DFT results

crystal  space group  functional  remark  conduction-band effective mass [m_e]
SnTiMg₄O₈  P2/m  LDA+U  doubtful  1.74